First-principles data

mBJ run on ZnS (P3m1) finished: calculated widest band gap in the vicinity of the Fermi level = 3.807 eV, calculated gap between the highest occupied and lowest unoccupied levels = 3.807 eV [experiment: ZnS (sphalerite, F-43m): band gap = 3.6 eV (at Γ)]
r2SCAN meta-GGA run on Nb₂HfSe₆, nanosheet finished: WF = 5.33 eV
HSE06 hybrid DFT run on CaCu4In (F-43m), Sr substituting for Ca, 1 in 4 finished: substitutional energy = 0.52 eV
DFT (PBEsol) run on CuCa₂N₂ (I4/mmm), Cd_{Cu} center, 1 in 9 finished: electronic DOS in a window of about ±0.4 eV centered on the Fermi energy = 0.558 states/eV per atom
r2SCAN meta-GGA run on Sn₂Pb₃S₂Se₃ (R3m) finished: formation energy = -0.57 eV/atom
r²SCAN+rVV10 run on SnMnS₄ (P2/m) (remark: doubtful: it includes the strain energy of another functional's geometry) finished: formation energy = -0.66 eV/atom
HSE06 hybrid DFT run on Ga₂In₂BAs₅(010) surface (Cm), 7.9 Å film finished: valence band maximum below the vacuum level = 5.28 eV
PET-OMat-S (machine-learned potential) run on AlNi₂Hf₂Sb (I4̄2d) finished: volume per atom = 18.1 A^3/atom
PBEsol+D3(BJ) run on Cs₂As₂P (Fmmm) (remark: doubtful: the cell and its end members may not have kept one structure) finished: E_mix (ref. Cs₂As₃ and Cs₂P₃, both Fmmm) = 23.46 meV atom⁻¹
r2SCAN meta-GGA run on InRhRuHf (F4̄3m), Rh_{Hf}× center, 32-atom cell, from the pure elements finished: formation energy = 3.22 eV
r2SCAN meta-GGA run on Ga₅U₃ (Cmmm) finished: formation energy = -0.18 eV/atom
DFT (PBEsol) run on PtGeTe (Pca2₁) finished: formation energy = -0.50 eV/atom
DFT (PBEsol) run on AuMgBa₂ (R3m) finished: stiffness matrix element C13 = 7.91 GPa, stiffness matrix element C33 = 15.23 GPa, stiffness matrix element C44 = 5.47 GPa, Poisson's ratio (Voigt–Reuss–Hill average) = 0.370, v_L (polycrystal) = 2.011 km s⁻¹, transverse elastic wave velocity in the polycrystal = 0.914 km s⁻¹
DFT (PBEsol) run on Sr3CuPtO6 (C2/c) (remark: not the ground state) finished: largest local magnetic moment (spin contribution) = 0.556 μB
HSE06 hybrid DFT run on Ba3SiO (Pnma), (001) surface, 7.4 Å film finished: E_surf = 0.36 J m-2
DFT-LDA run on InFeZr₂(110) surface (P4/mmm), 11.1 Å film finished: magnetic moment per atom = 0.00 μ_B/atom